When V₅As₄ in I4/m is calculated with DFT-r2SCAN (remark: the magnetic order is undecided), the maximum local magnetic moment is 0.39 μB, the μ_0M_s is 0.00 T, the magnitude of the spin polarisation P at the Fermi energy is 0.00 % and the energy advantage of parallel spin alignment over the best alternative arrangement is -1 meV per magnetic atom.
We ran DFT-r2SCAN on the (001) surface plane of Mn₂Si in Cmcm and found that its r2SCAN molecular adsorption energy of NH₃ is -1.46 eV.
We ran DFT-r2SCAN on CuZr2N2S2 in P2/m (no spin) and found that its calculated density is 5.17 g/cm3, its cohesive energy is 5.79 eV atom⁻¹ and its DOS at the Fermi level is 0.486 per eV per atom.
When UZr₃C₄ in I4/mmm is calculated with DFT-r2SCAN, the total magnetic moment per atom is 0.0 μB per atom.
When Zr₃₆ReAl₁₇C₁₈ in P-6m2 is calculated with DFT-r2SCAN (remark: the magnetic order is undecided), the total magnetic moment per atom is 0.0 μB per atom.
We ran r²SCAN+rVV10 on Cs2CuGaAs2 in Ibam and found that its volume is 30 Å³ per atom.
We ran DFT-r2SCAN on the (102) surface plane of Nb₇C₆ in C2/m and found that its E_surf is 1.9 J m-2.
When the (001) surface plane of Zr₃As in P4₂/n is calculated with DFT-r2SCAN, the E_surf is 1.8 J m-2.
We ran DFT-r2SCAN on rocksalt zirconium(II) oxide in Fm-3m and found that its formation energy from the elements is -2.4 eV atom⁻¹.
We ran DFT-PBEsol on CsTi₃O₆ in C2/m (remark: the magnetic order is undecided) and found that its maximum local magnetic moment is 0.24 μB, its μ_0M_s is 0.08 T, its magnitude of the spin polarisation P at the Fermi energy is 92 % and its energy advantage of parallel spin alignment over the best alternative arrangement is 0.0 meV per magnetic atom.
We ran DFT-r2SCAN on YSbO₃ in P2₁/c and found that its total magnetic moment per atom is 0.0 μB per atom.
When the (0001) surface plane of Rh₄Pd₃ in R-3m is calculated with DFT-PBEsol, the work function Φ is 5.1 eV.
We ran r²SCAN+rVV10 on TlSe2 in I4/mcm and found that its calculated density is 7.41 g/cm3, its cohesive energy is 2.79 eV atom⁻¹ and its DOS at the Fermi level is 0.75 per eV per atom.
When BiWSbO₆ in Pca2₁ is calculated with DFT-r2SCAN, the formation energy from the elements is -1.8 eV atom⁻¹.
We ran DFT-r2SCAN on Ti₂Be₂C₃ in R-3m and found that its calculated density is 4.08 g/cm3, its energy relative to competing phases is 9 meV atom⁻¹, its cohesive energy is 6.36 eV atom⁻¹ and its DOS at the Fermi level is 0.11 per eV per atom.
We ran DFT-r2SCAN on K₃LaAs₂ in Ibam and found that its formation energy from the elements is -0.8 eV atom⁻¹.